compound; space group; case; method; remark; ¹³C isotropic hyperfine parameter a_iso [MHz]; b(¹³C) (where A∥ = a + 2b) [MHz]; Voronoi spin population of the atom [electrons]
cubic diamond (carbon); -; Zn_{C} defect, charge -1, spin 1/2, about C3v symmetry, nucleus: C with 3 C at 1.49 to 1.51 Å and 1 Zn at 1.78 Å, 2.93 Å from the atom with the most spin, mean of 3 alike; PBEsol on HSE06 geometries; a mean over unlike nuclei or directions; 2.88; 6.24; 0.049
4H-SiC; P63mc; As on Si's site next to vanadium (V, which isn't a vacancy) on Si's site, 4H polytype, charge +1, spin 1/2, on the hexagonal site of Si and the quasi-cubic site of Si, about Cs symmetry, nucleus: C with 3 Si at 1.87 Å and 1 V at 1.97 Å, 1.97 Å from the atom with the most spin; PBEsol on HSE06 geometries; -; -13.1; 1.60; 0.006